Computed values

α-quartz SiO2(0001) with 9.7 geminal silanols per nm², C atom (in C3H9Si; bonded to 3 H and Si; one of 3 alike) of the adsorbed product of the step O-H* + SiMe3(NMe2) → O-SiMe3* + HNMe2, coverage 0.70 per nm² by HSE06 ΔSCF on r2SCAN+rVV10 geometries (remark: its lab check passed, but had no case like this; the product may have lower forms) → core-level C 1s binding energy (from the vacuum level of the adsorbate-free surface, calibrated to one measured line) 289.67 eV